AuGa$_{2}$, (111) thin film, t ≈ 7 Å, outermost Ga atoms replaced with Al / DFT-r2SCAN / work function Φ: 4.30 eV
indium (In), (100) thin film, t ≈ 8 Å, outermost In atoms replaced with Ag / DFT-PBEsol / work function Φ: 4.28 eV
(11$\bar{2}$0)-oriented AgIn surface (P3m1), slab thickness = 9.4 Å / DFT-PBEsol / work function Φ: 3.95 eV
(11$\bar{2}$0)-oriented CN$_{2}$Ti$_{2}$V surface (P3m1), slab thickness = 7.4 Å / DFT (LDA) / work function Φ: 3.84 eV
silver (Ag), (10$\bar{1}$0) thin film, around 10 Å in thickness / PW91 / work function Φ: 4.36 eV
Ru2PAs (Pmn21), (100) surface, 6.4 Å film / DFT-PBE / work function Φ: 4.83 eV
(110)-oriented Li$_{2}$MgTl surface (Fm$\bar{3}$m), slab thickness = 4.7 Å / DFT-PBEsol / work function Φ: 3.42 eV
MnP-type NiSi (Pnma), (001) surface, 5.5 Å film / DFT-r2SCAN / work function Φ: 4.32 eV [observed: NiSi (Pnma): work function 4.7 eV]
(10$\bar{1}$0)-oriented AuMg$_{5}$ surface (R32), slab thickness = 9.3 Å / DFT-r2SCAN / work function Φ: 3.57 eV
CrPtTe4 (P-3m1), (10-10) surface, 13.7 Å film / DFT-PBEsol / work function Φ: 5.04 eV
cobalt monoboride (CoB) (Cmcm), (010)-oriented surface, slab thickness = 14.3 Å / DFT-PBE / work function Φ: 5.06 eV
Bi$_{3}$SbTe$_{6}$, bromine dopant on a tellurium site (site 4 of 6) in a sheet, substituted fraction x = 1/12 / DFT-PBE / work function Φ: 4.24 eV
(010)-oriented CHf$_{2}$N surface (Pmmn), slab thickness = 6.8 Å / DFT-PBEsol / work function Φ: 2.91 eV
S$_{3}$Ta$_{2}$Te, isolated sheet / DFT-HSE06 (remark: doubtful: this k-mesh is coarse for a metal) / work function Φ: 5.55 eV
(11$\bar{2}$0)-oriented AlInN$_{2}$ surface (R$\bar{3}$m), slab thickness = 4.6 Å / HSEsol / work function Φ: 4.53 eV
(001)-oriented B20 manganese monogermanide surface, slab thickness = 7.1 Å / DFT-r2SCAN / work function Φ: 4.38 eV